An antimony-on-selenium substitution (Sb<sub>Se</sub>) in GeAsSe (space group Pnna, No. 52) was studied in hybrid DFT (HSE06) (remark: not checked against measurements), where its (1+/0) CTL above the VBM equals 0.71 eV, its (1+/0) CTL below the CBM equals 1.60 eV, its (0/1-) CTL above the VBM equals 1.43 eV and its (0/1-) CTL below the CBM equals 0.88 eV. Within DFT (r2SCAN), Al (space group Fm-3m, No. 225) (relaxed [100] tensile loading at a fixed hydrostatic pressure of 8 GPa, with the pressurized crystal as the stress and strain reference) is found to have a H(ε = 15%) − H(ε = 0) in tension of 116.1 meV atom⁻¹. the gas-phase dissociation Be(OH)2⁺ → Be(OH) + OH⁺ was studied in ωB97M-V//ωB97X-D3(BJ) (remark: not checked against measurements), where its energy of dissociation at 0 K equals 7.47 eV. A random distribution of Al on the Sc sublattice of Al<sub>3</sub>Sc (space group Pm-3m, No. 221) (2.9 defects per 100 lattice sites, i.e. 12% of the Sc sublattice) was studied in DFT-PBEsol, where its ρ equals 3.04 g cm⁻³ and its relative volume difference from the pristine crystal with the same number of sites (uncertain by 0.5 percentage points or more) equals -0.2 %. Within r2SCAN+rVV10, wurtzite AlN containing 33.3 at.% lanthanum relative to total cations (no applied stress, one SQS realization with cell contents Al<sub>32</sub>La<sub>16</sub>N<sub>48</sub>) is found to have a mean Z* of Al normal to the c axis of 2.64 e, a mean Z*<sub>∥</sub>(Al), parallel to c of 2.75 e, a mean Z* of La normal to the c axis of 3.86 e, a mean Z*<sub>∥</sub>(La), parallel to c of 3.92 e, a mean Z* of N normal to the c axis of -3.05 e and a mean Z*<sub>∥</sub>(N), parallel to c of -3.14 e. a (001) slab of HfO<sub>2</sub> in the polar orthorhombic Pca2_1 phase between the VO<sub>2</sub> faces of shorted SrVO<sub>3</sub>(001) electrodes (8 cation planes thick, cubic perovskite SrVO3 strained to fit the film, abrupt single-domain model, polarization counted from cubic fluorite) was studied in spin-polarized r2SCAN+rVV10 on geometries relaxed without spin (remark: the same calculation in HSE06 missed its lab check; the electrode is strained by up to 7.2%; an electrode reconstructed; sensitive to spin), where its n-type Schottky barrier with polarisation pointing away from the interface equals 3.01 eV, its n-type SBH (polarization into the interface) equals 3.73 eV, its hole Schottky barrier height with polarization pointing away from the interface equals 2.00 eV and its φ<sub>Bp</sub> at the interface where P points from the film into the electrode equals 1.28 eV. Within r2SCAN+rVV10, (Ga, V) co-doped rutile TiO<sub>2</sub> with 1 Ga and 1 V on Ti sites in 8 formula units (lowest-energy arrangement identified, zero stress, space group P1, ideal rutile cell setting with a ≤ b) (remark: not checked against measurements) is found to have a lattice parameter a of 4.586 Å, a lattice parameter b of 4.589 Å, a cell length c of 2.943 Å, a volume per formula unit of 30.97 Å^3 and a largest cell-angle deviation Δθ<sub>max</sub> from 90° of 0.8 deg. the process POCl(g) + e⁻ → PO(g) + Cl⁺(g) + 2e⁻ was studied in B2GP-PLYP-D3(BJ)//ωB97X-D3(BJ) (remark: not checked against measurements), where its thermochemical threshold at 0 K equals 16.55 eV.